interstitially incorporated fluorine in a W(001)/Hf₀.₅Zr₀.₅O₂ (orthorhombic)/W(001) trilayer, 1.9 Å from the terminating plane of the electrode at interface 1, density per area 7.5×10¹³ cm⁻² by HSE06 (remark: one site in one model; only its sign was checked against measurements) → shift in electron barrier height (positive if the EWF increases) -0.04 eV
O on N's site in a stack of amorphous Ta2O5 between TiN(001) electrodes with 5.2 more O per nm², in the electrode's outer plane at interface 1, at a site bonded to 5 Ti, 8.6×10¹³ per cm² by LAK (remark: one site in one model; only its sign was checked against measurements) → shift in electron barrier height (positive if the EWF increases) -0.01 eV
interstitial O in a stack of monoclinic HfO₂(010) sandwiched between Pt(111) electrodes, 1.9 Å from the terminating plane of the electrode at interface 1, density per area 9.4×10¹³ cm⁻² by LAK (remark: one site in one model; run without spin; only its sign was checked against measurements) → shift in electron barrier height (positive if the EWF increases) 0.23 eV
La on Ti's site in a stack of monoclinic HfO₂(010) between TiN(001) electrodes, interface #1, 1.0 Å from the electrode's outermost atomic layer, first shell of 5 N and 1 O, 9.4×10¹³/cm² by LAK (remark: one site in one model; includes a wider rearrangement of the stack; only its sign was checked against measurements) → shift in electron barrier height (positive if the EWF increases) -0.13 eV
C on O's site in a stack of amorphous Al₂O₃ between Ru(0001) electrodes, interface #1, 1.3 Å from the electrode's outermost atomic layer, first shell of 2 Al and 1 Ru, 10.5×10¹³/cm² by HSE06 (remark: one site in one model; the defect moves or rebonds away from this site; run without spin; only its sign was checked against measurements) → shift in electron barrier height (positive if the EWF increases) -0.13 eV
O on N's site in a stack of amorphous Al₂O₃ between TiN(001) electrodes, 4.2 Å deep in the electrode from interface 1, site with 6 Ti nearest neighbours, areal density 8.6×10¹³ cm⁻² by PBEsol (remark: one site in one model; only its sign was checked against measurements) → shift in electron barrier height (positive if the EWF increases) 0.03 eV
Mg replacing Si in the Ru(0001) / a-SiO₂ / Ru(0001) stack with 1.1 O atoms per nm² in excess, at interface 1, 2.8 Å from the electrode's outer plane, bonded to 4 O, 10.5×10¹³ per cm² by r2SCAN (remark: one site in one model; another form of the defect shifts it differently; only its sign was checked against measurements) → shift in electron barrier height (positive if the EWF increases) 1.32 eV
La on Ta's site in a stack of amorphous Al₂O₃ between TaN(001) electrodes with 4.8 more O per nm², interface #1, 0.8 Å from the electrode's outermost atomic layer, first shell of 5 N and 1 O, 8.0×10¹³/cm² by PBEsol (remark: one site in one model; includes a wider rearrangement of the stack; only its sign was checked against measurements) → shift in electron barrier height (positive if the EWF increases) -0.10 eV
Ti on Hf's site in a stack of amorphous HfO2 and amorphous SiO2 between TiN(001) electrodes with 1.7 more O per nm², 2.1 Å from the outermost electrode plane at interface 1 (with a-HfO₂), site bonded to 1 N and 6 O, 8.6×10¹³ cm⁻² by HSE06 (remark: one site in one model; includes a wider rearrangement of the stack; only its sign was checked against measurements) → shift in electron barrier height (positive if the EWF increases) -0.05 eV
Al on Hf's site in a stack of amorphous HfO₂ between TaN(001) electrodes, interface #1, 2.4 Å from the electrode's outermost atomic layer, first shell of 1 N and 6 O, 8.0×10¹³/cm² by PBEsol (remark: one site in one model; includes another atom's leaving its site; includes a wider rearrangement of the stack; only its sign was checked against measurements) → shift in electron barrier height (positive if the EWF increases) -0.02 eV
O vacancy in a stack of monoclinic HfO₂(010) sandwiched between Mo(110) electrodes, with an excess of 5.6 O per nm², interface #1, 1.9 Å from the electrode's outermost atomic layer, first shell of 2 Hf and 1 Mo, 9.4×10¹³/cm² by HSE06 (remark: one site in one model; only its sign was checked against measurements) → shift in electron barrier height (positive if the EWF increases) -0.07 eV
O vacancy (V_O) in an MIM stack of amorphous Al₂O₃ with Pt(111) electrodes, interface #2, 2.2 Å from the electrode's outermost atomic layer, first shell of 2 Al and 1 Pt, 9.9×10¹³/cm² by HSE06 (remark: one site in one model; another form of the defect shifts it differently; run without spin; only its sign was checked against measurements) → shift in electron barrier height (positive if the EWF increases) -0.53 eV
substitutional H at the O site in an amorphous SiO₂ stack between Mo(110) electrodes with 1.8 extra O/nm², interface #1, 1.1 Å from the electrode's outermost atomic layer, first shell of 2 Mo and 1 Si, 8.9×10¹³/cm² by HSE06 (remark: one site in one model; the defect moves or rebonds away from this site; includes a wider rearrangement of the stack; only its sign was checked against measurements) → shift in electron barrier height (positive if the EWF increases) 0.17 eV
O vacancy (V_O) in an MIM stack of amorphous HfO₂ with W(110) electrodes, interface #2, 1.3 Å from the electrode's outermost atomic layer, first shell of 1 Hf and 3 W, 8.8×10¹³/cm² by r2SCAN (remark: one site in one model; only its sign was checked against measurements) → shift in electron barrier height (positive if the EWF increases) 0.03 eV
Ti on Zr's site in a stack of orthorhombic Hf0.5Zr0.5O2 between TiN(111) electrodes, 2.8 Å from the electrode's outer plane at interface 1, at a site bonded to 6 O, 6.3×10¹³ per cm² by r2SCAN (remark: one site in one model; includes another atom's leaving its site; the oxide holds a little charge at the Fermi level; only its sign was checked against measurements) → shift in electron barrier height (positive if the EWF increases) 0.05 eV
Al on Hf's site in a stack of monoclinic HfO₂(001) between TaC(001) electrodes, interface #1, 2.2 Å from the electrode's outermost atomic layer, first shell of 1 C and 5 O, 7.5×10¹³/cm² by r2SCAN (remark: one site in one model; only its sign was checked against measurements) → shift in electron barrier height (positive if the EWF increases) 0.14 eV